ordered Ga0.5Al0.5N (space group No. 156), -1.5% [0001] uniaxial strain by HSE06@PBE -> calculated bandgap 3.97 eV
Ga4TeSe2S (space group P3m1), -4.5% biaxial strain in the (0001) plane by hybrid DFT (HSE06) -> calculated bandgap 0.67 eV